Calculated properties

F at the Σ11 (332)[1-10] symmetric tilt grain boundary in fcc Cu, one solute atom per 1.20 nm²
functional: r2SCAN meta-GGA
remark: not checked against measurements
E(solute at its most stable site on either fracture surface) − E(solute on a substitutional site in bulk Cu): -2.76 eV